DFT results

Nb2AlC MAX phase (P6_3/mmc), Pd incorporated on the Al sublattice (PdAl), site fraction 1/8 / HISS / density of states within about 0.4 eV of the Fermi level: 0.331 states/eV per atom
MgSc6Cu5 (Cmmm) / BEEF-vdW / density of states within about 0.4 eV of the Fermi level: 0.937 states/eV per atom
WMoSiGe3 (Amm2) / DFT-PBEsol / density of states within about 0.4 eV of the Fermi level: 0.227 states/eV per atom
Sr2Pd4Ga3Al (P-4m2), neutral Sr-site vacancy (VSr), simulation box of 40 atoms / rev-vdW-DF2 / density of states within about 0.4 eV of the Fermi level: 0.512 states/eV per atom
Mn2FeGe3 (Cmmm), neutral Ge-site vacancy (VGe) (site 1 of 2), simulation box of 36 atoms / DFT-r2SCAN / density of states within about 0.4 eV of the Fermi level: 0.416 states/eV per atom / spin polarisation near the Fermi level: -17.42 % / largest spin moment on one atom: 2.803 μB
IrNi2 (I4/mmm), Pt incorporated on the Ni sublattice (PtNi), site fraction 1/18 / DFT-HSE06 / density of states within about 0.4 eV of the Fermi level: 0.920 states/eV per atom
Ag5In2Sn (Pmmm) / MS0 / density of states within about 0.4 eV of the Fermi level: 0.325 states/eV per atom
MgYCu (P-62m) / DFT (LDA) / density of states within about 0.4 eV of the Fermi level: 0.865 states/eV per atom